DFT results

RPBE ΔSCF on r²SCAN+rVV10 geometries predicts that a surface Rh atom (bonded to H and 9 Rh, and to Si of the adsorbate; 0.1 Å above the adsorbate-free surface's top heavy atom) beside the adsorbed product of the step SiH2Cl* → SiH2* + Cl* (earlier: SiH2Cl2 dissociates at its bond to Cl) on pristine Rh(111) (coverage 1.01 per nm²) (remark: its lab check passed, but had no case like this; the product may have lower forms) has a core-level Rh 3d5/2 binding energy (from the Fermi level, calibrated to one measured line) of 307.08 eV and a core-level Rh 3d5/2 binding-energy shift (relative to the substrate's own line) of -0.14 eV.